First-principles data

- Zr2GeSiS2 [P-4m2], neutral Zr vacancy (V_Zr), 24 atoms/cell: GGA-PBEsol (remark: doubtful) net spin moment of the cell 0.281 μB, largest spin moment on one atom 0.017 μB
- Ga2AlInO6 [Cm], neutral Ga vacancy (V_Ga) (site 2 of 2), 30 atoms/cell: GGA-PBEsol net spin moment of the cell 3 μB, largest spin moment on one atom 0.546 μB
- Al2GaInO6 [R3], neutral Al interstitial (Al_i), 40 atoms/cell: GGA-PBE (remark: doubtful) net spin moment of the cell 0.107 μB, largest spin moment on one atom 0.023 μB
- LiSr2CoN2 [P42/mnm], neutral Li-on-Co antisite, 24-atom cell: GGA-PBE net spin moment of the cell 5.999 μB, largest spin moment on one atom 1.537 μB